DFT results

formula & space group & method & result & measured \\
\hline
VNa2F6 & P-31m, no. 162 & r2SCAN+U & mass per unit volume 3.10 g/cm^3; energy above the convex hull of competing phases 19 meV per atom & - \\
Ga6CuPa2 & Fm-3m, no. 225 & r2SCAN meta-GGA & mass per unit volume 9.46 g/cm^3; energy above the convex hull of competing phases 38 meV per atom; cohesive energy per atom 4.07 eV/atom; density of states at the Fermi level 0.82 per eV per atom & - \\
HgBiOBr2 & C2/m, no. 12 & r2SCAN+rVV10 & mass per unit volume 8.08 g/cm^3; energy above the convex hull of competing phases 22 meV per atom; cohesive energy per atom 2.77 eV/atom & - \\
GeS2 & P42/nmc & r2SCAN+D4 & mass per unit volume 3.39 g/cm^3; energy above the convex hull of competing phases 29 meV per atom & GeS2 (orthorhombic, Fdd2): density 2.94 g/cm³ (287 K) \\
RbMoO(PO4)Cl & P4/nmm & r2SCAN meta-GGA & mass per unit volume 3.44 g/cm^3; energy above the convex hull of competing phases -15 meV per atom; cohesive energy per atom 5.05 eV/atom & - \\
Ni2H & P-3m1, no. 164 & r2SCAN meta-GGA & mass per unit volume 8.53 g/cm^3; energy above the convex hull of competing phases 43 meV per atom; cohesive energy per atom 3.85 eV/atom; density of states at the Fermi level 1.11 per eV per atom & - \\
La4Sb3O4 & Amm2, no. 38 & r2SCAN+rVV10 & mass per unit volume 6.39 g/cm^3; cohesive energy per atom 6.06 eV/atom; density of states at the Fermi level 0.13 per eV per atom & - \\
Mo2MnO7 & R-3, no. 148 & PBE+U & mass per unit volume 2.71 g/cm^3 & - \\